Calculated properties

When a free-standing (001) nanofilm (thickness 2.95 nm) of niobium arsenide [I4_1md] (asymmetric slab of 20 atomic layers, Nb-terminated top surface, T = 300 K, transport along the higher-conductance in-plane <100> direction, projected onto atomic spheres) is calculated with r2SCAN (remark: magnetic here, unlike the bulk, perhaps spuriously), the fraction of the ballistic conductance carried by layer 19 from the top (Nb) is 9.6 % and the fraction of the ballistic conductance carried by layer 20 from the top (As) is 8.8 %. When a free-standing (100) nanofilm (thickness 1.1 nm) of tantalum mononitride [Fm-3m] (5 atomic layers thick, [011] transport at 300 K, states projected onto atom-centered spheres) is calculated with r2SCAN, the relative contribution of atomic layer 1 from the top (tantalum and nitrogen) to the ballistic conductance is 20.3 %, the relative contribution of atomic layer 2 from the top (tantalum and nitrogen) to the ballistic conductance is 21.1 %, the relative contribution of atomic layer 3 from the top (tantalum and nitrogen) to the ballistic conductance is 18.9 %, the relative contribution of atomic layer 4 from the top (tantalum and nitrogen) to the ballistic conductance is 18.9 % and the relative contribution of atomic layer 5 from the top (tantalum and nitrogen) to the ballistic conductance is 20.7 %.